La-doped monoclinic HfO2 (P21/c) with La on 6.25% of cation sites and charge-compensating vacancies on 1.56% of O sites, unstressed, disorder represented by a single Hf30La2O63 quasirandom cell by HSE06 hybrid DFT (remark: not checked against measurements) -> computed energy gap (counting any defect levels) 5.2 eV
anatase-structured TiO2, epitaxial (001) film, +2% in-plane biaxial strain, I41/amd symmetry by DFT (PBEsol) (remark: not checked against measurements) -> computed energy gap 2.0 eV